First-principles data

crystal  symmetry  theory  result  experiment
La$_{2}$IrAg  No. 11  r2SCAN meta-GGA  ρ$_{calc}$ 9.01 g cm⁻³; signed distance to the hull of all other phases (positive above) 28 meV/atom; cohesive energy 5.05 eV atom⁻¹; DOS(E$_{F}$) 0.72 per eV per atom  -
Ti$_{9}$Pb$_{2}$C$_{6}$  No. 162  r2SCAN meta-GGA  ρ$_{calc}$ 6.37 g cm⁻³; signed distance to the hull of all other phases (positive above) 45 meV/atom; cohesive energy 6.28 eV atom⁻¹; DOS(E$_{F}$) 0.40 per eV per atom  -
NaSr2IrO6  P21/c  r2SCAN meta-GGA  ρ$_{calc}$ 6.02 g cm⁻³; signed distance to the hull of all other phases (positive above) -13 meV/atom; cohesive energy 4.84 eV atom⁻¹  -
Ba3NdInO6  R-3c  HSE06 hybrid DFT  ρ$_{calc}$ 6.62 g cm⁻³; signed distance to the hull of all other phases (positive above) -21 meV/atom  -
K1 N3 Ti2  Cmc2<sub>1</sub>  r2SCAN meta-GGA  ρ$_{calc}$ 3.35 g cm⁻³; cohesive energy 5.50 eV atom⁻¹  -
Na2GeO3  Cc  r2SCAN meta-GGA  ρ$_{calc}$ 3.46 g cm⁻³; signed distance to the hull of all other phases (positive above) 52 meV/atom; cohesive energy 4.30 eV atom⁻¹  Na2GeO3 (phase not stated): density = 3.31 g/cm³ (monoclinic)
Cu$_{8}$As$_{3}$Se  No. 51  r2SCAN meta-GGA  ρ$_{calc}$ 7.93 g cm⁻³; signed distance to the hull of all other phases (positive above) 50 meV/atom; cohesive energy 3.52 eV atom⁻¹; DOS(E$_{F}$) 0.31 per eV per atom  -
Ir$_{3}$Be$_{2}$Si  No. 164  r2SCAN meta-GGA  ρ$_{calc}$ 15.01 g cm⁻³; signed distance to the hull of all other phases (positive above) -25 meV/atom; cohesive energy 6.36 eV atom⁻¹; DOS(E$_{F}$) 0.14 per eV per atom  -